First-principles data

Crystal & Theory & Remark & Result \\
\hline
NbIr$_{3}$ on InAlAs$_{2}$(001) & r²SCAN & - & interfacial energy γ 1.23 J/m2 \\
largely disordered Ba$_{3}$Zr electrode on a-ZrO$_{2}$, with 2 O/nm² at the interface & r²SCAN & a learned potential made the glass; this method failed its lab check & metal gate effective work function 3.650 eV \\
In0.6875Ga0.3125P/MgS0.5625Se0.375Te0.0625 on In0.6875Ga0.3125P(110) & HSE06 + spin-orbit coupling & - & valence-band edge of the first layer above that of the second layer 1.287 eV; theoretical band gap of the first layer 1.636 eV; theoretical band gap of the second layer 3.501 eV \\
YIr on AlN(0001) & r²SCAN & - & interfacial energy γ 1.46 J/m2 \\
NbGe$_{2}$ on InAlAs$_{2}$(110) & r²SCAN & - & interfacial energy γ 1.05 J/m2 \\
AgNbO3/LaGaO3 on AgNbO3(001) & a dielectric-dependent hybrid + spin-orbit coupling & this method failed a lab check: barrier for electrons & conduction-band edge of the second layer above that of the first layer 2.559 eV \\
Au(111) on ZrO2(100) (polar orthorhombic hafnia structure) & r²SCAN+rVV10 & - & interfacial spacing d 2.30 Å \\
GaSb/Al$_{0.1875}$Ga$_{0.8125}$Sb heterojunction, coherently strained to (001)-oriented GaSb & HSE06 + spin-orbit coupling & - & conduction-band edge of the second layer above that of the first layer 0.127 eV; valence-band edge of the first layer above that of the second layer 0.084 eV; theoretical band gap of the first layer 0.589 eV; theoretical band gap of the second layer 0.800 eV \\
monoclinic Nb$_{2}$O$_{5}$(100) with a hexagonal AgCoO$_{2}$(0001) overlayer & r²SCAN+rVV10 with HSE06 band edges & - & valence-band edge of the film above that of the substrate 2.69 eV; conduction-band edge of the film above that of the substrate 1.38 eV \\
PtZn on GaN(000$\bar{1}$) & r²SCAN with HSE06 band edges & this method failed its lab check & Schottky barrier height for electrons 1.65 eV; Schottky barrier height for holes 1.50 eV \\
ScSe on GaN(0001) & r²SCAN with HSE06 band edges & this method failed its lab check & Schottky barrier height for electrons 0.82 eV; Schottky barrier height for holes 2.33 eV \\
WIr on AlN(0001) & r²SCAN & - & interfacial energy γ 2.71 J/m2 \\
TaCo$_{2}$Ga on AlN(000$\bar{1}$) & r²SCAN with HSE06 band edges & this method failed its lab check & Schottky barrier height for electrons 2.57 eV; Schottky barrier height for holes 3.04 eV \\
TaPd$_{2}$ on H-terminated diamond(110) & r²SCAN with HSE06 band edges & this method failed its lab check & Schottky barrier height for electrons 4.84 eV; Schottky barrier height for holes 0.46 eV \\
orthorhombic TiSi(001)/zinc-blende BeTe(110) interface & r²SCAN+rVV10 with HSE06 band edges & this method failed a lab check: a barrier's change between two metals on one substrate & Schottky barrier height for electrons 1.34 eV; Schottky barrier height for holes 1.04 eV \\
SiGe with an a-Ca$_{0.8}$Ge$_{0.2}$O$_{1.2}$ overlayer & r²SCAN with hybrid band edges & a learned potential made the glass; this method failed its lab check & conduction band offset (insulator relative to the semiconductor) 1.367 eV; valence band offset (hole barrier) 3.074 eV \\
hexagonal Ti(0001) on orthorhombic ScAlN$_{2}$(100) [wurtzite (11-20)] & r²SCAN+rVV10 & - & shortest nearest-neighbour distance across the interface 2.20 Å; interfacial dipole energy 0.85 eV \\
cubic HfO$_{2}$(111) on tetragonal Pr$_{2}$O$_{2}$Te(101) & r²SCAN+rVV10 & - & work of separation 0.46 J/m2; shortest nearest-neighbour distance across the interface 2.67 Å; interfacial dipole energy 0.18 eV \\
Dy on BAs(001) & r²SCAN with HSE06 band edges & this method failed a lab check: a barrier's change between two contacts on one III–V crystal; this method failed a lab check: a barrier's change between two nitrides or other such compounds on Si or Ge; 4f levels left out & Schottky barrier height for electrons 0.91 eV; Schottky barrier height for holes 0.86 eV \\
crystalline MoTa electrode on a-HfO$_{2}$, with 2 O/nm² at the interface & r²SCAN with HSE06 band edges & a learned potential made the glass; doubtful & Schottky barrier height for holes 3.875 eV \\
cubic MgS(100) with a cubic ScN(100) overlayer & r²SCAN+rVV10 with HSE06 band edges & - & valence-band edge of the film above that of the substrate 0.87 eV; conduction-band edge of the film above that of the substrate -2.04 eV \\
4H-SiC with an a-Ho$_{0.9}$Ta$_{0.1}$O$_{1.6}$ overlayer & dielectric-dependent PBE0 & a learned potential made the glass; 4f levels left out & theoretical electronic band gap of the insulating layer 5.775 eV \\
crystalline Zr$_{3}$TaN$_{4}$ electrode on a-HfO$_{2}$ & r²SCAN & a learned potential made the glass; this method failed its lab check & metal gate effective work function 4.533 eV \\
fluorite CaF$_{2}$(110) on orthorhombic InGaN$_{2}$(100) [wurtzite (11-20)] & r²SCAN+rVV10 & - & work of separation 0.86 J/m2; shortest nearest-neighbour distance across the interface 1.93 Å; interfacial dipole energy -2.51 eV \\
C-terminated ζ-Fe2N-type W$_{2}$C(110)–CuAu(101) interface & r²SCAN+rVV10 & - & work of separation 2.48 J/m2; interfacial work of adhesion (bounded above by 2γ of the metal) 2.48 J/m2; equilibrium contact angle 40 degrees; interfacial spacing d 1.85 Å \\
double-layer CaPS$_{3}$ & r²SCAN+rVV10 & this method failed a lab check: work of separation & work of separation 0.195 J/m2 \\
InAs/In$_{0.75}$Al$_{0.125}$Ga$_{0.125}$As heterojunction, coherently strained to (001)-oriented InAs & HSE06 + spin-orbit coupling & - & conduction-band edge of the second layer above that of the first layer 0.145 eV; valence-band edge of the first layer above that of the second layer -0.006 eV; theoretical band gap of the first layer 0.300 eV; theoretical band gap of the second layer 0.439 eV \\
1L WS$_{2}$ with an a-Sc$_{0.7}$Hf$_{0.3}$O$_{1.65}$ overlayer & dielectric-dependent PBE0 & a learned potential made the glass; this method failed its lab check & theoretical electronic band gap of the insulating layer 5.968 eV \\
P42/mnm SnO2(101) on Cmc21 Mg2PN3(100) & r²SCAN+rVV10 & - & work of separation 2.40 J/m2; shortest nearest-neighbour distance across the interface 1.90 Å; interfacial dipole energy 3.21 eV \\
rhombohedral BiFeO$_{3}$(11$\bar{2}$0) with a cubic ZnSe(110) overlayer & r²SCAN+rVV10 with HSE06 band edges & - & valence-band edge of the film above that of the substrate 1.24 eV; conduction-band edge of the film above that of the substrate 0.20 eV \\
rock-salt NdN(100) on cubic SrS(100) & r²SCAN+rVV10 & - & work of separation 0.53 J/m2; shortest nearest-neighbour distance across the interface 3.01 Å; interfacial dipole energy 0.29 eV \\
X$_{1}$-La$_{2}$SiO$_{5}$(10$\bar{1}$) with a cubic RbBr(100) overlayer & r²SCAN+rVV10 with HSE06 band edges & - & valence-band edge of the film above that of the substrate -0.12 eV; conduction-band edge of the film above that of the substrate -1.00 eV \\